a-SiO2 with an OH site density of 4.1 sites/nm², reaction O-H* + Ru(dmbd)(CO)3 → O-Ru(CO)3(dmbd·H)* (Ru(dmbd)(CO)3 = tricarbonyl(2,3-dimethylbutadiene)ruthenium) at a full inhibitor layer of trimethoxy(propyl)silane (bound by Si(nPr)(OMe)3 + H* → SiC5H13O2* + CH4O; 2.8 per nm²), 1.45 nm² surface unit cell, gas-phase pressure of 10 Pa by transition-state theory on optB88-vdW//r2SCAN+rVV10 (remark: not checked against measurements; from a constrained structure, not a true saddle; one patch of a glass that a learned potential made; the slab has a lower form; with estimated vibrations) -> lg(k/s⁻¹) for the reaction starting from the adsorbed state, 250 °C -41.8